Computed values

Formula  System  Method  Remark  Result
homogeneous gas reaction in which SnH(CH$_3$)$_3$ and AlH$_3$ swap ligands to yield SnH$_2$(CH$_3$)$_2$ and AlH$_2$(CH$_3$)  -  ωB97X-D3(BJ)  -  length of the first reactant's tin–carbon bond undergoing reaction 2.13 Å; Sn–C Mayer bond order in the first reactant (reacting bond) 1.03; q$_{Hirshfeld}$(Sn) in the first reactant 0.47 e; internuclear distance of the reacting Al–H bond in the second reactant 1.59 Å; Al–H Mayer bond order in the second reactant (reacting bond) 0.95; Hirshfeld charge at the Al center of the second reactant 0.49 e
CH$_3$-functionalized α-cristobalite SiO$_2$(101) with 4.9 Si–CH$_3$ sites/nm²  surface Si atom (bonded to 3 O, and to O of the adsorbate; 2.3 Å below the adsorbate-free surface's top heavy atom) beside reacted RuO4 (turned into CH3O4Ru (with CH3 from the slab, on Si)), areal coverage of 0.61 per square nanometer  PBEsol ΔSCF on r²SCAN+rVV10 geometries  its lab check passed, but had no case like this; other products may be lower  BE(Si 2p3/2) relative to E$_{vac}$ of the surface prior to adsorption (single-line experimental calibration) 107.23 eV; silicon 2p3/2 core-electron binding energy shift (ΔCEBE) from the same level in the substrate 0.01 eV